Calculated properties

Task: estimate the HLE16 result for BeZn3SeTeS2 (space group Pmm2).
Answer: calculated smallest direct gap 2.365 eV

Q: What does HLE17 give for SnB2TiO6 (space group R-3)?
A: The calculated smallest direct gap is 2.020 eV.

Task: estimate the HSE06 result for Mg$_2$PbS$_3$ (space group P-3m1).
Answer: calculated smallest direct gap 2.604 eV and hole mass (harmonic mean over directions) 0.400 m_e

Q: What does HISS give for TlGeI3 (space group R-3) (on the lattice of TlSnI3)?
A: The calculated smallest direct gap is 3.772 eV.

Task: estimate the PBEsol result for Al$_5$As$_8$Ga$_3$ (space group P3m1).
Answer: calculated smallest direct gap 0.844 eV

Q: What does HSE06 give for SrCaAsI (space group R3m)?
A: The calculated smallest direct gap is 2.524 eV and the hole mass (harmonic mean over directions) is 0.622 m_e.

Task: estimate the BLYP result for Cd$_7$S$_3$Te$_4$ (space group Imm2).
Answer: calculated smallest direct gap 0.261 eV

Q: What does HSE06 give for Br$_4$InNa$_2$Tl (space group P2/m)?
A: The calculated smallest direct gap is 3.430 eV.

Task: estimate the HSE06 result for Al$_2$N$_5$Sc$_3$ (space group Immm).
Answer: calculated smallest direct gap 2.255 eV

Measurements on unstrained GeO2 (rutile, P42/mnm) find a band gap of 4.68 eV.
Q: What does HSE12s give for argutite (germanium oxide) (applied [001]–[110] shear of +3%)?
A: The calculated smallest direct gap is 4.652 eV, the energy relative to the unstrained cell is 4.353 meV/atom and the shear stress is 5.120 GPa.

Q: What does LDA give for STeW (space group R3m) (+1% isotropic strain within the (0001) plane)?
A: The calculated smallest direct gap is 1.423 eV.

Task: estimate the LDA result for BKP$_2$Rb$_2$ (space group I4/mmm).
Answer: calculated smallest direct gap 0.959 eV

Q: What does PBEsol+D3(BJ) give for Cu2Al2S2TeSe (space group P1)?
A: The calculated smallest direct gap is 1.065 eV.

Measurements on unstrained BaTiO3 (tetragonal, P4mm) find a smallest direct gap of 3.05 eV (single crystal, 298 K, from k^2 extrapolation, optical absorption edge).
Q: What does HISS+SOC give for tetragonal perovskite barium titanium oxide ((110)-plane biaxial strain: -2.4%, cell clamped out of plane)?
A: The calculated smallest direct gap is 4.222 eV.

Q: What does HSE06 give for RhAl3S6 (space group R-3)?
A: The calculated smallest direct gap is 2.187 eV.

Q: What does r²SCAN give for Cu$_2$HgIn$_2$S$_2$Se$_3$ (space group Cm) (remark: doubtful: the gap is so narrow that the bands may be crossed or inverted)?
A: The calculated smallest direct gap is 0.060 eV.